| Crystal | Symmetry | Functional | Result |
|---|---|---|---|
| LiAg3Pd2H4 (lithium silver palladium hydride) | Amm2 | DFT-r2SCAN | crystal density 8.111 g/cm3; average nearest-neighbor distance 1.816 Å; length of lattice vector a 4.571 Å; lattice constant b 4.575 Å; c lattice constant 10.72 Å; mean nearest-neighbour (NN) separation for silver 1.975 Å |
| Ga5BAs6 | P31m | DFT-PBEsol | crystal density 5.294 g/cm3; average nearest-neighbor distance 2.297 Å; length of lattice vector a 6.751 Å; c lattice constant 6.429 Å; average distance from B to its 4 nearest neighbors 2.110 Å; average distance from Ga to its 4 nearest neighbors 2.461 Å |
| Ca2HfSnO6 | P21/c | DFT (LDA) | crystal density 6.493 g/cm3; average nearest-neighbor distance 2.100 Å; length of lattice vector a 5.463 Å; lattice constant b 5.653 Å; c lattice constant 9.540 Å; interaxial angle β in the conventional cell 124.7 deg |
| CoCdSb4 (cobalt cadmium antimonide) | P2_1/c | DFT-PBE | crystal density 7.457 g/cm3; average nearest-neighbor distance 2.596 Å; length of lattice vector a 6.742 Å; lattice constant b 6.610 Å; c lattice constant 6.580 Å; interaxial angle β in the conventional cell 90.15 deg |